Calculated properties

formula & symmetry & case & method & remark & result \\
\hline
Ti2InN & P63/mmc & +3% biaxial strain in the (0001) plane & PET-OMAD-S (machine-learned potential) & - & elastic strain energy 17.32 meV per atom; average in-plane stress (σ$_{xx}$ + σ$_{yy}$)/2 (tensile > 0) 6.246 GPa \\
Ca$_{6}$Si$_{5}$SnSr$_{6}$ & P$\bar{6}$, No. 174 & +1.5% biaxial strain in the (0001) plane & PET-MAD-S 1.6+D3(BJ) (machine-learned potential) & - & elastic strain energy 3.299 meV per atom; average in-plane stress (σ$_{xx}$ + σ$_{yy}$)/2 (tensile > 0) 1.120 GPa \\
AgAuPt$_{6}$ & P4/mmm, No. 123 & -1.5% biaxial strain in the (001) plane & EAM (force field) & - & elastic strain energy 4.360 meV per atom; average in-plane stress (σ$_{xx}$ + σ$_{yy}$)/2 (tensile > 0) -3.076 GPa \\
CuAgHgSnTe4 & I-4 & +0.75% biaxial strain in the (001) plane & SevenNet-0 (machine-learned potential) & - & elastic strain energy 0.528 meV per atom; average in-plane stress (σ$_{xx}$ + σ$_{yy}$)/2 (tensile > 0) 0.343 GPa \\
O$_{5}$Sc$_{2}$Ti & Cmcm, No. 63 & +1.6% biaxial strain in the (001) plane & DFT-PBEsol & - & elastic strain energy 6.399 meV per atom; average in-plane stress (σ$_{xx}$ + σ$_{yy}$)/2 (tensile > 0) 5.336 GPa \\
Pd$_{3}$Si$_{4}$Y$_{2}$Zn & P$\bar{4}$m2, No. 115 & -2% biaxial strain in the (001) plane & DFT (r2SCAN) & doubtful & elastic strain energy 2.181 meV per atom \\
WAu5 & P-62m & +2.4% biaxial strain in the (0001) plane, other dimensions held & EAM (force field) & - & elastic strain energy 20.10 meV per atom; average in-plane stress (σ$_{xx}$ + σ$_{yy}$)/2 (tensile > 0) 7.223 GPa \\
TeSe & P1 & -0.5% uniaxial strain along [100] & rev-vdW-DF2 & doubtful: it relaxed to a cell whose proportions differ from the given one's by over 8% & elastic strain energy 0.078 meV per atom; σ$_{uniaxial}$ (tensile > 0) -0.136 GPa \\
B$_{3}$Cr$_{2}$ & Cmcm, No. 63 & +1.2% shear strain between [100] and [001] & PET-OMat-S (machine-learned potential) & - & elastic strain energy 0.713 meV per atom; shearing stress (τ) 2.419 GPa \\
CrN$_{4}$RuV$_{2}$ & P3m1, No. 156 & -1.2% uniaxial strain along [1-100] & PET-OMAD-S (machine-learned potential) & - & elastic strain energy 1.559 meV per atom; σ$_{uniaxial}$ (tensile > 0) -5.218 GPa \\
α-Ti & P63/mmc & +1% biaxial strain in the (11-20) plane & PET-OMat-S (machine-learned potential) & - & elastic strain energy 2.576 meV per atom; average in-plane stress (σ$_{xx}$ + σ$_{yy}$)/2 (tensile > 0) 2.024 GPa \\
Zr2IrNi3Si4 & P-4m2 & -0.5% biaxial strain in the (001) plane & PET-OMat-S (machine-learned potential) & - & elastic strain energy 0.401 meV per atom; average in-plane stress (σ$_{xx}$ + σ$_{yy}$)/2 (tensile > 0) -0.893 GPa \\
Cu$_{3}$Ti$_{2}$ & P4/nmm, No. 129 & +3.6% biaxial strain in the (001) plane, other dimensions held & DFT (r2SCAN) & doubtful & elastic strain energy 33.39 meV per atom \\
RbCaH3 & Pm-3m & +2.4% biaxial strain in the (001) plane & DFT-PBEsol & - & elastic strain energy 3.482 meV per atom; average in-plane stress (σ$_{xx}$ + σ$_{yy}$)/2 (tensile > 0) 1.354 GPa \\
FeCoPtNi & P2/m & +2% biaxial strain in the (100) plane, other dimensions held & EAM (force field) & - & elastic strain energy 11.88 meV per atom; average in-plane stress (σ$_{xx}$ + σ$_{yy}$)/2 (tensile > 0) 7.773 GPa \\
LaMnNP & P4/nmm, No. 129 & +3% biaxial strain in the (001) plane & MACE-MPA-0 (machine-learned potential) & - & elastic strain energy 17.33 meV per atom; average in-plane stress (σ$_{xx}$ + σ$_{yy}$)/2 (tensile > 0) 6.106 GPa \\
CdSSeZn & P6$_{3}$mc, No. 186 & -1% biaxial strain in the (10-10) plane & Stillinger-Weber (force field) & - & elastic strain energy 2.039 meV per atom; average in-plane stress (σ$_{xx}$ + σ$_{yy}$)/2 (tensile > 0) -1.379 GPa \\
nickel digermanide (NiGe$_{2}$) & Cmce, No. 64 & -2% biaxial strain in the (010) plane & MACE-MPA-0 (machine-learned potential) & - & elastic strain energy 7.576 meV per atom; average in-plane stress (σ$_{xx}$ + σ$_{yy}$)/2 (tensile > 0) -4.045 GPa \\
MgNi$_{9}$Y$_{2}$ & R3m, No. 160 & +1.5% biaxial strain in the (10-10) plane & SevenNet-0 (machine-learned potential) & - & elastic strain energy 3.908 meV per atom; average in-plane stress (σ$_{xx}$ + σ$_{yy}$)/2 (tensile > 0) 2.943 GPa \\
Au$_{8}$Ni & I4/mmm, No. 139 & -1% uniaxial strain along [100] & EAM (force field) & - & elastic strain energy 0.512 meV per atom; σ$_{uniaxial}$ (tensile > 0) -1.024 GPa \\
Fe$_{6}$Ge$_{6}$Hf & P6/mmm, No. 191 & -0.8% biaxial strain in the (10-10) plane & DFT-PBEsol & doubtful & elastic strain energy 1.983 meV per atom \\
As$_{3}$GaIn$_{5}$Sb$_{3}$ & Pmm2, No. 25 & +3.6% uniaxial strain along [100] & N12 & - & elastic strain energy 7.513 meV per atom; σ$_{uniaxial}$ (tensile > 0) 2.174 GPa \\
germanium diselenide (GeSe$_{2}$) & I$\bar{4}$2d, No. 122 & -1.5% biaxial strain in the (110) plane & DFT (r2SCAN) & - & elastic strain energy 1.547 meV per atom; average in-plane stress (σ$_{xx}$ + σ$_{yy}$)/2 (tensile > 0) -0.592 GPa \\
W4BC & P2/c & +1.5% biaxial strain in the (100) plane, other dimensions held & CHGNet 0.3.0 (machine-learned potential) & - & elastic strain energy 9.686 meV per atom; average in-plane stress (σ$_{xx}$ + σ$_{yy}$)/2 (tensile > 0) 7.725 GPa \\